{"compound": "ZnF2(110)", "system": "reaction Zn(THF)* + 2 F* → Zn vacancy + ZnF2(THF)(g) at a top Zn atom (originally bonded to 5 F), periodic surface cell, 1.65 nm² in area", "method": "HSE06-D3(BJ)//r²SCAN+rVV10", "remark": "not checked against measurements", "energy change on desorption of the etch product [eV]": 4.13}
{"compound": "fluorinated monoclinic ZrO2(-111), with 18.0 F per nm²", "system": "reaction Zr(acnac)2* + 2 F* → Zr vacancy + ZrF2(acnac)2(g) (acnac = 4-iminopent-2-en-2-olate) at a top Zr atom (originally bonded to 6 F; already out on the surface, 6.4 Å from its lattice site), in a rebuilt form of the surface, 1.33 nm² cell", "method": "r²SCAN+rVV10", "remark": "not checked against measurements; includes a rearrangement of the surface; the surface has many rebuilt forms, and lower ones may exist; the surface is metastable, as it has a lower form", "energy change on desorption of the etch product [eV]": 4.02}
{"compound": "SnF4(001)", "system": "reaction Sn(CF3COO)4* → Sn vacancy + Sn(CF3COO)4(g) at a top Sn atom (originally bonded to 6 F), periodic surface cell, 1.65 nm² in area", "method": "r²SCAN+rVV10", "remark": "not checked against measurements; a state may be metastable", "energy change on desorption of the etch product [eV]": 3.37}
{"compound": "ScF3(100) at its fivefold site", "system": "reaction Sc(THF)2* + 3 F* → Sc vacancy + ScF3(THF)2(g) at a top Sc atom (originally bonded to 5 F), 1.62 nm² cell", "method": "r²SCAN+rVV10", "remark": "not checked against measurements; a state may be metastable; includes a rearrangement of the surface; the vacancy's form may be peculiar to r2SCAN+rVV10", "energy change on desorption of the etch product [eV]": 4.83}
{"compound": "CuCl(110)", "system": "reaction Cu* + Cl* → Cu vacancy + CuCl(g) at a top Cu atom (originally bonded to 3 Cl), 1.60 nm² cell", "method": "ωB97M-V//r²SCAN+rVV10", "remark": "not checked against measurements; the whole slab distorted, so it may not be the real surface", "energy change on desorption of the etch product [eV]": 2.75}
{"compound": "β-ZrF4(100) with one added ZrF4 unit", "system": "reaction Zr(acnac)3* + F* → ZrF(acnac)3(g) (acnac = 4-iminopent-2-en-2-olate) at the added Zr atom (originally bonded to 6 F), 1.54 nm² cell", "method": "HSE06-D3(BJ)//r²SCAN+rVV10", "remark": "not checked against measurements; a state may be metastable", "energy change on desorption of the etch product [eV]": 3.29}
{"compound": "α-AlF3(01-12), 5c site", "system": "reaction Al(N2H4)2* + 3 F* → Al vacancy + AlF3(N2H4)2(g) at a top Al atom (originally bonded to 5 F), periodic surface cell, 1.92 nm² in area", "method": "ωB97M-V//r²SCAN+rVV10", "remark": "not checked against measurements; a state may be metastable", "energy change on desorption of the etch product [eV]": 5.93}
{"compound": "five-coordinate site of GaF3(01-12)", "system": "reaction Ga(C2H5)3* → Ga vacancy + Ga(C2H5)3(g) at a top Ga atom (originally bonded to 5 F), periodic surface cell, 2.01 nm² in area", "method": "ωB97M-V//r²SCAN+rVV10", "remark": "not checked against measurements; a state may be metastable", "energy change on desorption of the etch product [eV]": 2.24}
{"compound": "bare MgO(100)", "system": "reaction MgCl2(NMe3)* + 2 H* (on O) → Mg vacancy holding 2 H + MgCl2(NMe3)(g) at a top Mg atom (originally bonded to 5 O), 1.41 nm² cell", "method": "ωB97M-V//r²SCAN+rVV10", "remark": "not checked against measurements; a state may be metastable", "energy change on desorption of the etch product [eV]": 2.78}
{"compound": "CuCl2(001)", "system": "reaction Cu(NH2)2* → Cu vacancy + Cu(NH2)2(g) at a top Cu atom (originally bonded to 4 Cl), periodic surface cell, 1.67 nm² in area", "method": "rev-vdW-DF2//r²SCAN+rVV10", "remark": "not checked against measurements; a lower magnetic state may exist; another spin state is close in energy; its electronic state is in doubt", "energy change on desorption of the etch product [eV]": 3.29}
{"compound": "MnCl2(10-14)", "system": "reaction MnBr* + Cl* → Mn vacancy + MnClBr(g) at a top Mn atom (originally bonded to 5 Cl), periodic surface cell, 1.58 nm² in area", "method": "HSE06-D3(BJ)//r²SCAN+rVV10", "remark": "not checked against measurements", "energy change on desorption of the etch product [eV]": 3.06}
{"compound": "fluorinated α-Al2O3(0001) with 15.3×10¹⁴ F/cm²", "system": "reaction Al(NH2)3* → Al vacancy + Al(NH2)3(g) at a top Al atom (originally bonded to 3 O and 3 F), periodic surface cell, 1.37 nm² in area", "method": "rev-vdW-DF2//r²SCAN+rVV10", "remark": "not checked against measurements", "energy change on desorption of the etch product [eV]": 4.38}
{"compound": "HfOF2 in the amorphous phase", "system": "reaction Hf(C2H5)2* + 2 F* → Hf vacancy + HfF2(C2H5)2(g) at a top Hf atom (originally bonded to 6 F), periodic surface cell, 1.39 nm² in area", "method": "HSE06-D3(BJ)//r²SCAN+rVV10", "remark": "not checked against measurements; one site of one small amorphous model", "energy change on desorption of the etch product [eV]": 2.77}
{"compound": "LaCl3(10-10)", "system": "reaction La(tfac)* + 2 Cl* → La vacancy + LaCl2(tfac)(g) (tfac = trifluoroacetylacetonate) at a top La atom (originally bonded to 8 Cl), 1.96 nm² cell", "method": "rev-vdW-DF2//r²SCAN+rVV10", "remark": "not checked against measurements", "energy change on desorption of the etch product [eV]": 4.10}
{"compound": "NiF2(110)", "system": "reaction Ni(HCOO)* + F* → Ni vacancy + NiF(HCOO)(g) at a top Ni atom (originally bonded to 5 F), periodic surface cell, 1.20 nm² in area", "method": "rev-vdW-DF2//r²SCAN+rVV10", "remark": "not checked against measurements", "energy change on desorption of the etch product [eV]": 4.68}
{"compound": "bare CoO(100)", "system": "reaction Co(acnac)2* + 2 H* (on O) → Co vacancy holding 2 H + Co(acnac)2(g) (acnac = 4-iminopent-2-en-2-olate) at a top Co atom (originally bonded to 5 O), 1.42 nm² cell", "method": "rev-vdW-DF2//r²SCAN+rVV10", "remark": "not checked against measurements; a structure isn't fully relaxed; another spin state is close in energy; its electronic state is in doubt", "energy change on desorption of the etch product [eV]": 1.39}